compound & space group & system & theory & remark & result \\
\hline
NdCoGe2(001) & Cmcm & d_slab = 4.1 Å & PBEsol & doubtful & ⟨dNN⟩ 2.495 Å \\
YIrSi & Pnma & (010) surface, 4.2 Å film & r2SCAN & - & ⟨dNN⟩ 2.476 Å; slab thickness between the outermost nuclei 2.490 Å; shortest nearest-neighbor distance 2.310 Å \\
Co5Pt4Ni4(101) & I4/m & d_slab = 10.2 Å & r2SCAN & - & ⟨dNN⟩ 2.458 Å; slab thickness between the outermost nuclei 9.671 Å; shortest nearest-neighbor distance 2.411 Å \\
BaZn2Al5(100) & Immm & d_slab = 10.6 Å & r2SCAN & - & ⟨dNN⟩ 2.672 Å; slab thickness between the outermost nuclei 9.024 Å; shortest nearest-neighbor distance 2.514 Å \\
RhSn(10-10) & P6_3/mmc & d_slab = 10.1 Å & r2SCAN & - & ⟨dNN⟩ 2.625 Å; slab thickness between the outermost nuclei 8.475 Å; shortest nearest-neighbor distance 2.587 Å \\
PdNiSn4(101) & P4/mmm & d_slab = 14.6 Å & r2SCAN & - & ⟨dNN⟩ 2.694 Å; slab thickness between the outermost nuclei 12.88 Å; shortest nearest-neighbor distance 2.597 Å \\
KRuPb2O6(010) & P2_1/c & d_slab = 12.5 Å & PBEsol & - & ⟨dNN⟩ 2.040 Å; slab thickness between the outermost nuclei 11.11 Å; shortest nearest-neighbor distance 1.776 Å \\
La2Sc3(11-20) & R-3m & d_slab = 5.1 Å & r2SCAN & - & ⟨dNN⟩ 3.191 Å; slab thickness between the outermost nuclei 3.714 Å; shortest nearest-neighbor distance 2.987 Å \\
La3W2N6(101) & I4/mmm & d_slab = 3.9 Å & r2SCAN & - & ⟨dNN⟩ 2.045 Å; slab thickness between the outermost nuclei 2.969 Å; shortest nearest-neighbor distance 1.812 Å \\
PtTeSe4 & P-1 & sheet, 1 layer & rVV10 & - & ⟨dNN⟩ 2.627 Å; thickness t measured between outermost atomic centres 3.225 Å; lattice parameter a 3.868 Å; b lattice parameter 6.686 Å \\
Ti5V7(10-10) & P-3m1 & d_slab = 8.6 Å & r2SCAN & - & ⟨dNN⟩ 2.459 Å; slab thickness between the outermost nuclei 6.916 Å; shortest nearest-neighbor distance 1.928 Å \\
Zr4PtCu & - & (100) film, about 10 Å thick, with Ti for the outermost Zr & PBEsol & - & ⟨dNN⟩ 2.664 Å; thickness t measured between outermost atomic centres 7.732 Å; distance from a substituted site to the nearest host atom in the film 2.562 Å \\
matlockite-type BaFCl(100) & P4/nmm & d_slab = 4.4 Å & r2SCAN & - & ⟨dNN⟩ 2.713 Å; slab thickness between the outermost nuclei 2.863 Å; shortest nearest-neighbor distance 2.545 Å \\
Zr2RuZn(110) & P4/mmm & d_slab = 6.9 Å & r2SCAN & - & ⟨dNN⟩ 2.762 Å; slab thickness between the outermost nuclei 4.671 Å; shortest nearest-neighbor distance 2.668 Å \\
Zr4WZn3(110) & P4/mmm & d_slab = 9.5 Å & r2SCAN & - & ⟨dNN⟩ 2.821 Å; slab thickness between the outermost nuclei 7.342 Å; shortest nearest-neighbor distance 2.763 Å \\
VRuCoGa & P4mm & (110) surface, 6.3 Å film & PBEsol & - & ⟨dNN⟩ 2.428 Å; slab thickness between the outermost nuclei 4.719 Å; shortest nearest-neighbor distance 2.322 Å \\